Calculated properties

compound & space group & theory & result \\
\hline
yttrium monotelluride (YTe) & #194 & r²SCAN & energy above competing phases 16 meV/atom; states at Fermi level 0.62 per eV per atom \\
MgBe$_2$Cl$_6$ (magnesium beryllium chloride) & #5 & r2SCAN+rVV10 & energy above competing phases 65 meV/atom \\
Sc-Zr-Mo-Tc compound ScZrMoTc$_3$ & #160 & r²SCAN & energy above competing phases 25 meV/atom; states at Fermi level 0.84 per eV per atom \\
Ca4Ga3Si5 & Fmm2 & r²SCAN & energy above competing phases 26 meV/atom; states at Fermi level 0.32 per eV per atom \\
potassium tetrasilicate (K$_2$Si$_4$O$_9$) & #147 & r²SCAN & energy above competing phases 21 meV/atom \\
CsI$_2$O$_4$Sb$_3$ & #1 & r²SCAN & energy above competing phases 81 meV/atom \\
K$_2$MgSnI$_6$ (potassium magnesium tin iodide) & #146 & r2SCAN+rVV10 & energy above competing phases 45 meV/atom \\
AsPPdSr & #38 & r2SCAN+rVV10 & energy above competing phases 14 meV/atom; states at Fermi level 0.16 per eV per atom \\
K$_2$Zn$_2$AlAs$_3$ (potassium zinc aluminum arsenide) & #156 & r²SCAN & energy above competing phases -3 meV/atom \\
AlNaS$_4$Si & #82 & r²SCAN & energy above competing phases 0 meV/atom \\
Zr-Sn compound Zr$_3$Sn & #194 & r²SCAN & energy above competing phases 37 meV/atom; states at Fermi level 0.80 per eV per atom \\
La$_2$O$_{15}$Si$_6$ & #167 & r²SCAN & energy above competing phases 32 meV/atom \\
In5N3 & P3m1 & r2SCAN+rVV10 & energy above competing phases 43 meV/atom; states at Fermi level 0.18 per eV per atom \\
LiCdSb (lithium cadmium antimonide) & #186 & r2SCAN+rVV10 & energy above competing phases 44 meV/atom \\
ThSn & Fm-3m & r2SCAN+rVV10 & energy above competing phases 45 meV/atom; states at Fermi level 0.28 per eV per atom \\
LiO$_3$RbTe & #160 & r²SCAN & energy above competing phases 82 meV/atom \\